How well do first-principles methods describe corundum-type V2O3 (R-3c)?

C33
- calculated, rev-vdW-DF2: 354 GPa
- calculated, PBE+D3: 358 GPa
- calculated, BEEF-vdW: 323 GPa
- calculated, PBE0: 355 GPa
- calculated, r2SCAN+D3: 369 GPa
- calculated, r2SCAN+D4: 365 GPa
- calculated, LDA: 448 GPa
- calculated, optB86b-vdW: 357 GPa
- calculated, PBE: 344 GPa
- calculated, HSE06: 355 GPa
- calculated, optB88-vdW: 349 GPa
- calculated, PBEsol: 433 GPa
- calculated, HSE06+D3: 366 GPa
- calculated, r2SCAN: 355 GPa
- expt.: 316 GPa (high-temperature metallic phase, 298 K)
- expt.: 336 GPa (high-temperature metallic phase, 273 K)

Density
- calculated, HSE06: 4.95 g/cm³
- calculated, SCAN: 4.98 g/cm³
- calculated, r2SCAN+rVV10: 5.07 g/cm³
- calculated, r2SCAN+U: 4.9 g/cm³
- calculated, PBE: 5.095 g/cm³
- calculated, r2SCANh: 4.96 g/cm³
- calculated, r2SCAN: 4.976 g/cm³
- expt.: 5.016 g/cm³ (karelianite, corundum type, X-ray density)

Cohesive energy
- calculated, r2SCAN: 6.23 eV/atom
- calculated, r2SCAN+rVV10: 6.39 eV/atom
- calculated, PBE: 6.3 eV/atom
- expt.: 6.2 eV per atom (heat of atomization of crystalline solid)